First-principles data

Task: estimate the r2SCAN+rVV10 result for the reaction Ge-O-H* + Hf(NMe2)4 → Ge-O-Hf(NMe2)3* + HNMe2 (next cycle's ligand exchange; following O-H* + GeCl4 → O-GeCl3* + HCl and then O-GeCl3* + H2O → O-GeCl2(OH)* + HCl and then O-GeCl2(OH)* + H2O → O-GeCl(OH)2* + HCl and then O-GeCl(OH)2* + H2O → O-Ge(OH)3* + HCl; the grafted Ge is bonded to one O of the surface) on α-cristobalite SiO2(101) with 4.9 single silanols per nm² (1.63 nm² cell).
Answer: ZPE correction to the activation barrier, relative to the adsorbed state -0.13 eV, zero-point energy correction to the transition-state energy relative to the separated reactants -0.09 eV and change in zero-point energy on adsorption, before reaction 0.04 eV

Task: estimate the r2SCAN+rVV10 result for the reaction AsH3(g) → AsH2* + H* (dissociative adsorption) at facing atoms of two dimer rows (bare Si and bare Si) on unpassivated, adsorbate-free Si(001) surface, 2×1 (2.36 nm² slab cell).
Answer: ZPE correction to the activation barrier, relative to the adsorbed state -0.10 eV, zero-point energy correction to the transition-state energy relative to the separated reactants -0.03 eV and change in zero-point energy on adsorption, before reaction 0.07 eV